With SevenNet-l3i5 (machine-learned potential), we obtain for Ga7AlP4Bi4 (space group R3m) a lowest optical-branch frequency at the BZ center (negative for an imaginary mode) of 19.75 cm⁻¹.
With SevenNet-0 (machine-learned potential), we obtain for RbLiCuSe2 (space group I-4m2) a lowest optical-branch frequency at the BZ center (negative for an imaginary mode) of 49.26 cm⁻¹.
Calculations on CsIn4I5 (space group R-3m) with PBEsol0 yield a lowest optical-branch frequency at the BZ center (negative for an imaginary mode) of 24.11 cm⁻¹.
Calculations on ScHf2As (space group Cmcm) with HSE yield a lowest optical-branch frequency at the BZ center (negative for an imaginary mode) of 77.91 cm⁻¹.
With GGA-PBEsol, we obtain for α-Mg2V2O7 (space group P21/c) a lowest optical-branch frequency at the BZ center (negative for an imaginary mode) of 112.2 cm⁻¹.
Calculations on Zn4Pd2GaAl (space group P-6m2) with PET-OMat-S (machine-learned potential) yield a lowest optical-branch frequency at the BZ center (negative for an imaginary mode) of 48.94 cm⁻¹.
With PET-OMat-S (machine-learned potential), we obtain for Sn4Pb2S3Te3 (space group P3m1) a lowest optical-branch frequency at the BZ center (negative for an imaginary mode) of -51.90 cm⁻¹.
With PET-MAD-S 1.6 (machine-learned potential), we obtain for Y2Ru3Cu (space group R-3m) a lowest optical-branch frequency at the BZ center (negative for an imaginary mode) of 81.06 cm⁻¹.
With PET-OMat-S (machine-learned potential), we obtain for Mo4TaN4 (space group I4/m) a lowest optical-branch frequency at the BZ center (negative for an imaginary mode) of -69.31 cm⁻¹.
Calculations on CoNi5Al (space group I4mm) with PET-OMat-S (machine-learned potential) yield a lowest optical-branch frequency at the BZ center (negative for an imaginary mode) of 101.9 cm⁻¹.
Calculations on YV2O6 (space group P-31m) with PET-OMat-S (machine-learned potential) yield a lowest optical-branch frequency at the BZ center (negative for an imaginary mode) of -1266 cm⁻¹.
Calculations on BeMgHgSe3 (space group Cm) with MACE-MPA-0 (machine-learned potential) yield a lowest optical-branch frequency at the BZ center (negative for an imaginary mode) of 42.07 cm⁻¹.
Calculations on MnFe4Pt15 (space group P4/mmm) with PET-OMat-S (machine-learned potential) yield a lowest optical-branch frequency at the BZ center (negative for an imaginary mode) of 38.14 cm⁻¹.
Calculations on Fe2Pd3Pt2Ni (space group Pmm2) with EAM (force field) yield a lowest optical-branch frequency at the BZ center (negative for an imaginary mode) of 75.47 cm⁻¹.
Calculations on CsNbCl3 (space group P63/mmc) with MACE-MPA-0 (machine-learned potential) (remark: doubtful: it relaxed to a cell whose proportions differ from the given one's by over 8%) yield a lowest optical-branch frequency at the BZ center (negative for an imaginary mode) of -150.0 cm⁻¹.
Calculations on AuCuSO (space group R3m) with GGA-PBEsol yield a lowest optical-branch frequency at the BZ center (negative for an imaginary mode) of 95.21 cm⁻¹.